| crystal | symmetry | lab value | method | result |
|---|---|---|---|---|
| ferroelectric Sn$_{2}$P$_{2}$S$_{6}$ | - | refractive index = 2.8 (single crystal, at 1313 nm) | r2SCAN shifted to the HSE06 gap | long-wavelength refractive index 2.61; high-frequency dielectric constant 6.81; refractive index at 589 nm 2.82; long-wavelength refractive-index anisotropy 0.089; birefringence at 589 nm 0.117; Abbe's number 9.3 |
| orthorhombic NaBi(CO$_{3}$)$_{2}$ | Pmc2$_{1}$, #26 | - | r2SCAN shifted to the HSE06 gap with spin–orbit coupling | long-wavelength refractive index 1.88; high-frequency dielectric constant 3.55; refractive index at 589 nm 1.93; long-wavelength refractive-index anisotropy 0.190; birefringence at 589 nm 0.208; Abbe's number 27 |
| monoclinic K$_{2}$Li$_{2}$NpO$_{4}$ | C2/m, #12 | - | r2SCAN shifted to the HSE06 gap | long-wavelength refractive index 1.76; high-frequency dielectric constant 3.11; refractive index at 589 nm 1.79; long-wavelength refractive-index anisotropy 0.082; birefringence at 589 nm 0.092; Abbe's number 41 |
| trigonal Cs$_{2}$LiRuH$_{6}$ | P$\bar{3}$m1, #164 | - | r2SCAN shifted to the HSE06 gap | long-wavelength refractive index 1.77; high-frequency dielectric constant 3.12; refractive index at 589 nm 1.81; long-wavelength refractive-index anisotropy 0.022; birefringence at 589 nm 0.027; photon energy hν at the 1 per micron onset of direct absorption 2.60 eV |
| PbCrO4 | P21/c | refractive index = 2.36 (crocoite, at 589 nm), size of the birefringence = 0.37 (crocoite, single crystal) | r2SCAN shifted to the HSE06 gap | long-wavelength refractive index 2.33; high-frequency dielectric constant 5.41; refractive index at 589 nm 2.47; long-wavelength refractive-index anisotropy 0.174; birefringence at 589 nm 0.243; Abbe's number 10 |
| monoclinic FeBAs$_{2}$O$_{6}$ | C2/c, #15 | - | r2SCAN+U+rVV10 shifted to the HSE06 gap | long-wavelength refractive index 1.97; high-frequency dielectric constant 3.88; refractive index at 589 nm 2.03; long-wavelength refractive-index anisotropy 0.192; birefringence at 589 nm 0.218; Abbe's number 20 |
| orthorhombic SrMg$_{2}$MoN$_{4}$ | Pmn2$_{1}$, #31 | - | r2SCAN shifted to the HSE06 gap | long-wavelength refractive index 2.29; high-frequency dielectric constant 5.23; refractive index at 589 nm 2.39; long-wavelength refractive-index anisotropy 0.014; birefringence at 589 nm 0.014; Abbe's number 17 |
| orthorhombic KAuSe | Cmcm, #63 | - | r2SCAN+rVV10 shifted to the HSE06 gap | long-wavelength refractive index 2.28; high-frequency dielectric constant 5.21; refractive index at 589 nm 2.43; long-wavelength refractive-index anisotropy 0.409; birefringence at 589 nm 0.488; Abbe's number 11 |
| triclinic Pb$_{4}$Zr$_{3}$TiO$_{12}$ | P1, #1 | - | r2SCAN shifted to the HSE06 gap | long-wavelength refractive index 2.34; high-frequency dielectric constant 5.46; refractive index at 589 nm 2.42; long-wavelength refractive-index anisotropy 0.049; birefringence at 589 nm 0.059; Abbe's number 22 |
| Ag2CdO4 | I41/a | - | r2SCAN shifted to the HSE06 gap | long-wavelength refractive index 2.78; high-frequency dielectric constant 7.73; refractive index at 589 nm 3.21; long-wavelength refractive-index anisotropy 0.368; birefringence at 589 nm 0.399; photon energy hν at the 1 per micron onset of direct absorption 2.19 eV |
| triclinic C$_{10}$H$_{11}$ClN$_{3}$O$_{4}$P | P$\bar{1}$, #2 | - | r2SCAN+rVV10 shifted to the HSE06 gap | long-wavelength refractive index 1.77; high-frequency dielectric constant 3.14; refractive index at 589 nm 1.84; long-wavelength refractive-index anisotropy 0.503; birefringence at 589 nm 0.613; Abbe's number 13 |
| rhombohedral AlMo$_{4}$S$_{8}$ | R3m, #160 | - | r2SCAN shifted to the HSE06 gap | long-wavelength refractive index 3.30; high-frequency dielectric constant 10.9; refractive index at 589 nm 3.55; long-wavelength refractive-index anisotropy 0.002; birefringence at 589 nm 0.059; photon energy hν at the 1 per micron onset of direct absorption 1.11 eV |